4H-SiC (P6$_3$mc), Al at the C position, on the hexagonal site of C, net spin 2 μB at charge +1 and 1 μB at charge 0 by HISS + one-dimensional multiphonon theory with HSE06 coupling (remark: the same atoms are lower as another defect; the spin is unsure; the carrier changes its orbital on the way; from an extrapolated curve; other routes probably dominate; such values missed their lab check badly, and real capture can be far faster) → σ$_n$ (direct multiphonon, 300 K, q = +1) 3.3e-24 cm², hole capture cross section by direct multiphonon emission at room temperature for the defect in charge state 0 1e-19 cm²
α-cristobalite SiO$_2$(101) surface with 2.4 trimethylsiloxy groups/nm² and 2.4 OH/nm², etch step (*O)Si(CH3)3 + HF(g) + NH3(g) → *OH + NH3(g) + SiF(CH3)3(g) (HF breaking the last Si-O back bond, with NH3 as the proton's relay), 1.63 nm² cell by HSE06-D3(BJ)//r2SCAN+rVV10 (remark: not checked against measurements) → overall reaction energy, separated reactants to separated products -0.29 eV, ΔE from separated reactants to adsorbed products, prior to desorption -1.42 eV, E$_{des}$ of both gaseous products 1.13 eV
a-InZnO (In:Zn = 1:5), O atom (neighbours Zn at 1.91 Å (which has 4 O), In at 2.08 Å (6 O), In at 2.13 Å (6 O)), defect-free, quenched sample 5 by HSE06 ΔSCF on r2SCAN geometries (remark: not checked against measurements; a learned potential made the glass) → O 1s core-level binding energy shift relative to the O average in the defect-free film -0.49 eV
C (Fd-3m), Be on C's site, charge 0, spin 1, about Cs symmetry, nucleus: C with 3 C at 1.50 to 1.52 Å and 1 Be at 1.61 Å, 2.74 Å from the atom with the most spin by r2SCAN on HSE06 geometries (remark: in a test radical the isotropic part was over 25% off the all-electron value) → isotropic ¹³C hyperfine coupling constant 7.19 MHz, anisotropic ¹³C HFC A$_{aniso}$ (A∥ = A$_{iso}$ + 2A_aniso) 4.33 MHz
clean α-Al$_2$O$_3$(1-102), surface Al atom (bonded to 5 O, and to N of the adsorbate; 0.2 Å below the adsorbate-free surface's top heavy atom) beside intact adsorbed pyridine, coverage 0.82 per nm² by HSE06 ΔSCF on r2SCAN+rVV10 geometries → Al 2p3/2 core-level shift with respect to the substrate line -0.06 eV
CrF3(01-12) at its fivefold site, reaction Cr(hfac)* + F* + Hhfac(g) → Cr(hfac)2* + HF(g) at a top Cr atom (originally bonded to 5 F), 1.27 nm² cell by rev-vdW-DF2//r2SCAN+rVV10 (remark: not checked against measurements; a state may be metastable; its electronic state is in doubt) → reaction energy for uptake of the ligand 0.45 eV
ZrB$_2$ (P6/mmm), Pd at the B position, rich limits set by the pure elements or spontaneous vacancies, ignoring other compounds by r2SCAN meta-GGA (remark: not checked against measurements; may not be converged with the cell's size) → Pd impurity formation energy in the Zr-rich limit, referenced to bulk Pd 2.30 eV, Pd impurity formation energy in the B-rich limit, referenced to bulk Pd 3.90 eV
amorphous 5:1:6 indium-gallium-zinc oxide, O atom (bonded to 1 In, 1 Ga and 2 Zn; 2.57 Å from the defect) at interstitial H (charge -1; as H on metal; nearest metals In at 1.8 Å, Ga at 2.2 Å, Zn at 2.6 Å, Zn at 2.7 Å and Ga at 2.9 Å) by HSE06 on r2SCAN geometries (remark: such values missed their lab check; a learned potential made the glass; usually not the lowest form at this charge) → C_Q(¹⁷O) -4.25 MHz
amorphous 10:1:1 indium-gallium-zinc oxide, Ga atom (bonded to 5 O; 3.27 Å from the defect) at an O vacancy with one H 2.6 Å away (charge -1; as H on metal; the missing O was bonded to 3 In; the metals nearest to the vacant site are In at 1.9 Å, In at 2.2 Å, In at 2.3 Å, In at 2.9 Å and Zn at 3.2 Å) by LAK on r2SCAN geometries (remark: such values missed their lab check; a learned potential made the glass; it may ionize in a larger cell; metals trap two of the electrons, and in HSE06 such forms are almost never as stable as charge +1) → gallium-71 quadrupolar coupling C_Q -21.3 MHz
BN (F-43m), B PKA, bonded to 4 N, 184-atom cell at 0 K, kicked along [0.34 0.92 -1], 49° from pointing at a bonded neighbour, on a line that passes 0.6 Å from the B atom 2.5 Å ahead, one trajectory after a recoil of 74 eV by r2SCAN meta-GGA (remark: not checked against measurements) → stored energy E$_{stored}$ of the displacement damage after structural relaxation 14.16 eV
gas-phase reaction MoCl5 + SiH3OH → Mo(OSiH3)Cl4 + HCl, second reactant: a molecular model of a lone silanol, in its smallest model; surface modeled: silica by ωB97M-V//ωB97X-D3(BJ) → Eckart tunnelling correction κ for the highest-energy TS at 100 °C 1.6, Eckart tunnelling correction κ for the highest-energy TS at 200 °C 1.4, Eckart tunnelling correction κ for the highest-energy TS at 300 °C 1.3, Eckart tunnelling correction κ for the highest-energy TS at 400 °C 1.2
NbN (P-6m2), vacancy-mediated migration of Pd, on N's site, paired with a vacancy of N by optB86b-vdW on r2SCAN geometries (remark: not checked against measurements; the host rearranges differently round the pair and the lone vacancy) → impurity–vacancy binding energy (positive if attractive) 0.67 eV
adsorbate-free Co(0001) surface, ordered monolayer of the thiol C11H25NS (R-SH → RS* + ½ H2, R = 11-aminoundecyl), 4.76 molecules per nm², 1 per cell by rev-vdW-DF2 → number of tail bonds in the gauche conformation 0 per cell, average number of molecule–surface bonds 3 per molecule, average S–Co bond length (molecule–surface) 2.27 Å
reaction Rh(CH2CHCHCH2)(Cp)* + O* → Rh(CH2CHCCH2)(Cp)* + OH* on Rh(111) precovered with 10.2 O per nm², 1.57 nm² cell by rev-vdW-DF2 (remark: the barrier may be too high, as the path starts above the reactants' lowest state) → breaking C-H bond distance at the TS 1.45 Å, H-O bond length in the transition state (forming bond) 1.53 Å, modulus of the imaginary harmonic frequency of the transition structure on a rigid slab 554 cm^-1, Bader charge on the adsorbate in the transition state (net) -0.15 e, zero-point energy correction to the forward activation energy -0.11 eV
a-InGaO (In:Ga = 1:2), O atom (bonded to 1 In and 2 Ga; 3.00 Å from the defect) at interstitial H (charge +1; as a hydroxyl; nearest metals Ga at 2.3 Å, Ga at 2.4 Å, In at 2.5 Å, Ga at 3.0 Å and In at 3.0 Å) by HSE06 on r2SCAN geometries (remark: such values missed their lab check; a learned potential made the glass) → C_Q(¹⁷O) 5.14 MHz
N replacing O, plus added H, near the interface of an amorphous HfO$_2$ layer on amorphous In$_2$O$_3$, 0.6 Å into the amorphous In2O3 from interface 1 by HSE06 hybrid DFT (remark: one site in one model; includes a wider rearrangement of the stack; the passivant doesn't stay bonded at the defect; its depth differs with its charge; not checked against measurements) → hydrogen binding energy (positive when bound, relative to the free atom) for a charge-conserving reaction at q = +1 4.01 eV